Simulation summary

At the DFT-r2SCAN level, Mn3TeO6 (R-3) shows a formation energy of -1.75 eV/atom.
According to DFT-r2SCAN, Sr4As2ClBr (P1) has a formation energy of -1.93 eV/atom.
According to PBEsol+DMFT, ZnCo4Si3 (R3) (biaxially strained by -2.4% in the (0001) plane, cell otherwise fixed) has a max. long-lived d moment (PM state) of 0.217 μ_B, a maximum equal-time d-shell moment of 1.322 μ_B and a quasiparticle mass enhancement factor m*/m_b of 1.401.
At the DFT-r2SCAN level, Cu2Pd8Fe (C2/m) shows a mean atomic volume of 14.2 Å³ per atom.